Computed values

At the PBEsol+D3(BJ) level, CsS3Cl (R3m) (remark: doubtful: it includes the strain energy of another functional's geometry) shows a heat of formation of -0.50 eV atom⁻¹.